Calculated properties

Within DFT (PBEsol), the band of the Mo-C stretch of CH2 bonded to C and Mo (one mode per cell) at the reacting site after the step O-MoCl4* + BEt3 → O-MoEtCl3* + BEt2Cl (earlier: MoCl5 binds at O-H and loses Cl as HCl) on α-cristobalite SiO2(101) with 4.9 single silanols per nm² (1.6 nm² cell) (remark: such values missed their lab check in r2SCAN+rVV10; the product may have lower forms) is found to have a harmonic wavenumber of 511 cm-1.

Within transition-state theory on PBEsol with r2SCAN+rVV10's prefactor, Ag/Cu(100) (single adatom, 3% biaxial tensile strain) (remark: not checked against measurements) is found to have a rate per path of hopping in the easiest direction (25 °C) of 7000 s⁻¹, a rate per path of hopping in the easiest direction (100 °C) of 370000 s⁻¹, a rate per path of hopping in the easiest direction (250 °C) of 3.3e+07 s⁻¹ and a rate per path of hopping in the easiest direction (400 °C) of 4.1e+08 s⁻¹.